Calculated properties

| Formula | Space group | Method | Enthalpy of formation [eV per atom] |
|---|---|---|---|
| Zn<sub>12</sub>CdMg<sub>11</sub>O<sub>24</sub> | Pm | r²SCAN+rVV10 | -2.22 |
| Y16ZnSi11 | P-4 | DFT (r2SCAN) | -0.77 |
| YB<sub>3</sub>O<sub>6</sub> | P2<sub>1</sub>/c | DFT (r2SCAN) | -2.96 |
| InBiSr<sub>2</sub>S<sub>5</sub> | Cmc2<sub>1</sub> | r²SCAN+rVV10 | -1.47 |
| PtCdMgO<sub>4</sub> | P1 | DFT (r2SCAN) | -1.53 |
| BePtZr | Pnma | DFT (r2SCAN) | -0.91 |
| Mg2ZrTe4 | Cmmm | r²SCAN+rVV10 | -0.98 |
| In<sub>2</sub>RbTe<sub>4</sub> | P-1 | r²SCAN+rVV10 | -0.58 |
| Ni<sub>2</sub>La<sub>2</sub>Br | P-6m2 | DFT (r2SCAN) | -0.90 |
| Rh6In3SbS4 | P2/m | hybrid DFT (HSE06) | -0.72 |
| Be<sub>3</sub>CoMn<sub>2</sub> | P6<sub>3</sub>/mmc | DFT (r2SCAN) | -0.22 |
| Co5MnAu6O12 | C2/m | hybrid DFT (HSE06) | -0.88 |
| TlTaS2 | P63/mmc | r²SCAN+rVV10 | -1.01 |
| NiMg<sub>3</sub>O<sub>4</sub> | Cmcm | r²SCAN+U | -2.50 |
| PdFeTi<sub>2</sub> | Fm-3m | DFT (r2SCAN) | -0.30 |
| Sn<sub>4</sub>Ca<sub>12</sub>NaSbTe<sub>18</sub> | Cm | DFT (r2SCAN) | -1.39 |